compound	symmetry	system	functional	remark	surface energy [J/m2]
rhombohedral Sc7As5Te2	R-3m, rhombohedral	(01-18) surface	PBEsol	-	1.0
tetragonal MgGaAlO4 (magnesium gallium aluminum oxide)	P4_122, tetragonal	(110) surface	r2SCAN	-	1.5
monoclinic intermetallic HfTi2Nb4Mo	C2/m, monoclinic	(71-2) surface	r2SCAN	-	2.2
rhombohedral TlCu3In6SiTe13	R3, rhombohedral	(0001) surface	r²SCAN+rVV10	may be polar	0.5
rhombohedral Ca3GeSe4	R-3m, rhombohedral	(01-18) surface	r²SCAN+rVV10	-	0.5
NaHgAsS4	I-4	(112) surface	r²SCAN+rVV10	-	0.4
monoclinic Cs2Bi2V2WO12	C2/c, monoclinic	(010) surface	r2SCAN	may be polar	0.5
trigonal Sc6AlB8O3	P-3m1, trigonal	(01-12) surface	r2SCAN	-	2.3
trigonal MnFeS2 (manganese iron sulfide)	P-3m1, trigonal	(11-21) surface	r2SCAN	-	0.5
ZnMnS2	Pna21	(100) surface	r2SCAN	-	0.5
KCo4Te4	Amm2	(11-2) surface	r2SCAN	-	0.3
cubic Rh2Te (rhodium telluride)	Fm-3m, cubic	(210) surface	PBEsol	-	1.0
Tl2AgAuGe2Te6	C2/c	(111) surface	r2SCAN	-	0.2
orthorhombic WB2 (tungsten boride)	Pmmn, orthorhombic	(110) surface	r2SCAN	-	2.8
orthorhombic Sr21La6O26 (strontium lanthanum oxide)	Immm, orthorhombic	(110) surface	r2SCAN	-	0.5
scheelite-type BaMoO4	I4_1/a, tetragonal	(001) surface	r2SCAN	-	0.4
AgCuMgGeTe4	I-4	(114) surface	r²SCAN+rVV10	-	0.5
tetragonal CuSi2BAs4	I-4, tetragonal	(103) surface	r2SCAN	-	0.8
rhombohedral Bi3SbS6	R-3m, rhombohedral	(0001) surface	r²SCAN+rVV10	-	0.1
TlSr6Ag3Te14	P63/mcm	(11-22) surface	r²SCAN+rVV10	-	0.5
orthorhombic Sr2HfO4 (strontium hafnium oxide)	Pbam, orthorhombic	(111) surface	r2SCAN	-	0.9
tetragonal Rb2Sn2O3 (rubidium tin oxide)	P4_2/nnm, tetragonal	(101) surface	r2SCAN	-	0.5
monoclinic PbSnGe2Te4	Cm, monoclinic	(11-3) surface	r²SCAN+rVV10	-	0.4
tetragonal Mg5Ag2Sb4 (magnesium silver antimonide)	P-42m, tetragonal	(101) surface	r2SCAN	-	0.5